amorphous In-Ga-Zn oxide (In:Ga:Zn = 3:1:2), In atom (bonded to 6 O; to 7 O without the defect; 2.47 Å from the defect) at an O vacancy holding one H (charge +1; as H on metal; the missing O was bonded to 2 In, 1 Ga and 1 Zn; nearest metals Zn at 2.0 Å, In at 2.1 Å, Ga at 2.3 Å, In at 2.5 Å and Zn at 3.2 Å)
functional: r²SCAN
remark: not checked against measurements; a learned potential made the glass; without the cell's charged background, about 0.2 eV higher per unit of positive charge; with the core hole its sign may differ
initial-state ΔBE(In 1s) vs. the In mean in the defect-free film: 0.42 eV
In 1s BE shift (initial state only, same atom, defective minus pristine): 0.29 eV

low-density a-InGaZnO₄ model with ρ = 5.24 g·cm⁻³, In atom (bonded to 5 O; 3.41 Å from the defect) at interstitial H (charge -1; as H on metal; nearest metals Ga at 1.6 Å, In at 2.7 Å, Ga at 2.7 Å, Ga at 2.9 Å and Zn at 2.9 Å)
functional: r²SCAN
remark: not checked against measurements; a learned potential made the glass; usually not the lowest form at this charge; without the cell's charged background, about 0.2 eV higher per unit of positive charge; with the core hole its sign may differ
initial-state ΔBE(In 1s) vs. the In mean in the defect-free film: 0.01 eV
In 1s BE shift (initial state only, same atom, defective minus pristine): -0.13 eV

amorphous In-Ga-Zn-O (In:Ga:Zn = 5:1:6), In atom (bonded to 6 O; to 5 O without the defect; 3.56 Å from the defect) at an O vacancy holding one H (charge -1; as H on metal; the missing O was bonded to 3 In; nearest metals In at 1.9 Å, In at 2.2 Å, In at 2.4 Å, In at 2.5 Å and Ga at 3.6 Å)
functional: r²SCAN
remark: not checked against measurements; a learned potential made the glass; it may ionize in a larger cell; metals trap two of the electrons, and in HSE06 such forms are almost never as stable as charge +1; includes a lasting rearrangement of the glass; without the cell's charged background, about 0.2 eV higher per unit of positive charge; with the core hole its sign may differ
initial-state ΔBE(In 1s) vs. the In mean in the defect-free film: -0.23 eV
In 1s BE shift (initial state only, same atom, defective minus pristine): -0.42 eV

amorphous In-Ga-Zn-O (In:Ga:Zn = 10:1:1), In atom (bonded to 5 O; 3.88 Å from the defect) at an O vacancy holding two H (charge +2; as one H on metal and a hydroxyl; the missing O was bonded to 3 In; nearest metals In at 1.8 Å, In at 2.3 Å, In at 2.3 Å, In at 3.2 Å and In at 3.6 Å)
functional: r²SCAN
remark: not checked against measurements; a learned potential made the glass; without the cell's charged background, about 0.2 eV higher per unit of positive charge; with the core hole its sign may differ
initial-state ΔBE(In 1s) vs. the In mean in the defect-free film: -0.06 eV
In 1s BE shift (initial state only, same atom, defective minus pristine): 0.17 eV

amorphous In-Ga-Zn-O (In:Ga:Zn = 4:1:1), In atom (bonded to 5 O; 3.96 Å from the defect) at interstitial H (charge -1; as H on metal; nearest metals In at 1.7 Å, In at 2.1 Å, In at 3.1 Å, Ga at 3.2 Å and Ga at 3.4 Å)
functional: r²SCAN
remark: not checked against measurements; a learned potential made the glass; usually not the lowest form at this charge; without the cell's charged background, about 0.2 eV higher per unit of positive charge; with the core hole its sign may differ
initial-state ΔBE(In 1s) vs. the In mean in the defect-free film: 0.22 eV
In 1s BE shift (initial state only, same atom, defective minus pristine): -0.11 eV

amorphous In2O3, In atom (bonded to 4 O; 2.87 Å from the defect) at an O vacancy (charge 0; the missing O was bonded to 4 In; nearest metals In at 1.8 Å, In at 2.2 Å, In at 2.9 Å, In at 3.0 Å and In at 3.1 Å)
functional: r²SCAN
remark: not checked against measurements; a learned potential made the glass; it may ionize in a larger cell; includes a lasting rearrangement of the glass; with the core hole its sign may differ
initial-state ΔBE(In 1s) vs. the In mean in the defect-free film: 0.10 eV
In 1s BE shift (initial state only, same atom, defective minus pristine): -0.23 eV

amorphous In-Ga-Zn-O (In:Ga:Zn = 3:1:1), In atom (bonded to 5 O; 2.54 Å from the defect) at an O vacancy (charge +2; the missing O was bonded to 3 In and 1 Ga; nearest metals Ga at 2.1 Å, In at 2.5 Å, In at 2.5 Å, In at 2.7 Å and In at 3.3 Å)
functional: r²SCAN
remark: not checked against measurements; a learned potential made the glass; without the cell's charged background, about 0.2 eV higher per unit of positive charge; with the core hole its sign may differ
initial-state ΔBE(In 1s) vs. the In mean in the defect-free film: 0.21 eV
In 1s BE shift (initial state only, same atom, defective minus pristine): -0.04 eV

amorphous In-Ga-Zn oxide (In:Ga:Zn = 3:2:1), In atom (neighbours O at 2.03, 2.07, 2.09, 2.23 and 2.27 Å; nearest metal Zn at 3.08 Å), defect-free, quenched sample 2
functional: r²SCAN
remark: not checked against measurements; a learned potential made the glass
initial-state ΔBE(In 1s) vs. the In mean in the defect-free film: -0.12 eV

amorphous In-Ga-Zn-O (In:Ga:Zn = 1:3:2), In atom (bonded to 6 O; 3.13 Å from the defect) at interstitial H (charge +1; as a hydroxyl; nearest metals Ga at 2.4 Å, Zn at 2.6 Å, In at 2.6 Å, Ga at 2.7 Å and Zn at 2.9 Å)
functional: r²SCAN
remark: not checked against measurements; a learned potential made the glass; without the cell's charged background, about 0.2 eV higher per unit of positive charge; with the core hole its sign may differ
initial-state ΔBE(In 1s) vs. the In mean in the defect-free film: -0.09 eV
In 1s BE shift (initial state only, same atom, defective minus pristine): 0.13 eV

amorphous In-Ga-Zn-O (In:Ga:Zn = 2:1:1), In atom (bonded to 4 O; to 5 O without the defect; 3.56 Å from the defect) at interstitial H (charge -1; as a hydroxyl; nearest metals In at 2.6 Å, In at 2.6 Å, Ga at 2.6 Å, In at 3.0 Å and In at 3.1 Å)
functional: r²SCAN
remark: not checked against measurements; a learned potential made the glass; it may ionize in a larger cell; metals trap two of the electrons, and in HSE06 such forms are almost never as stable as charge +1; includes a lasting rearrangement of the glass; without the cell's charged background, about 0.2 eV higher per unit of positive charge; with the core hole its sign may differ
initial-state ΔBE(In 1s) vs. the In mean in the defect-free film: 0.25 eV
In 1s BE shift (initial state only, same atom, defective minus pristine): 0.03 eV

amorphous In-Ga-Zn-O (In:Ga:Zn = 2:1:2), In atom (with a share of the trapped electrons; neighbours O at 2.10, 2.24, 2.32, 2.39 and 2.43 Å; nearest metal In at 2.83 Å; 2.41 Å from the defect) at interstitial H (charge -1; as a hydroxyl; nearest metals Ga at 2.3 Å, In at 2.4 Å, In at 2.6 Å, Zn at 2.7 Å and In at 2.9 Å)
functional: r²SCAN
remark: not checked against measurements; a learned potential made the glass; metals trap two of the electrons, and in HSE06 such forms are almost never as stable as charge +1; without the cell's charged background, about 0.2 eV higher per unit of positive charge; with the core hole its sign may differ
initial-state ΔBE(In 1s) vs. the In mean in the defect-free film: 0.47 eV
In 1s BE shift (initial state only, same atom, defective minus pristine): 0.27 eV

amorphous oxide of In and Zn in the atomic ratio 1:1, In atom (bonded to 5 O and 1 H; to 6 O without the defect; 1.98 Å from the defect) at an O vacancy holding two H (charge 0; as two H on metals; the missing O was bonded to 4 In; nearest metals In at 2.1 Å, In at 2.1 Å, In at 2.3 Å, In at 2.5 Å and In at 3.5 Å)
functional: r²SCAN
remark: not checked against measurements; a learned potential made the glass; includes a lasting rearrangement of the glass; with the core hole its sign may differ
initial-state ΔBE(In 1s) vs. the In mean in the defect-free film: 0.37 eV
In 1s BE shift (initial state only, same atom, defective minus pristine): 0.34 eV

amorphous In-Zn oxide (In:Zn = 2:1), In atom (with a share of the trapped electrons; neighbours O at 2.20, 2.21, 2.27, 2.30 and 2.32 Å; nearest metal Zn at 2.91 Å; 2.67 Å from the defect) at interstitial H (charge -1; as a hydroxyl; nearest metals Zn at 2.3 Å, Zn at 2.5 Å, In at 2.7 Å, In at 2.9 Å and In at 2.9 Å)
functional: r²SCAN
remark: not checked against measurements; a learned potential made the glass; it may ionize in a larger cell; metals trap two of the electrons, and in HSE06 such forms are almost never as stable as charge +1; includes a lasting rearrangement of the glass; without the cell's charged background, about 0.2 eV higher per unit of positive charge; with the core hole its sign may differ
initial-state ΔBE(In 1s) vs. the In mean in the defect-free film: 0.12 eV
In 1s BE shift (initial state only, same atom, defective minus pristine): 0.25 eV

amorphous oxide of In and Ga in the atomic ratio 3:1, In atom (bonded to 6 O; 2.89 Å from the defect) at an O vacancy holding two H (charge +2; as one H on metal and a hydroxyl; the missing O was bonded to 1 In and 2 Ga; nearest metals In at 1.8 Å, Ga at 1.8 Å, Ga at 2.7 Å, Ga at 2.9 Å and Ga at 3.5 Å)
functional: r²SCAN
remark: not checked against measurements; a learned potential made the glass; without the cell's charged background, about 0.2 eV higher per unit of positive charge; with the core hole its sign may differ
initial-state ΔBE(In 1s) vs. the In mean in the defect-free film: -0.40 eV
In 1s BE shift (initial state only, same atom, defective minus pristine): 0.02 eV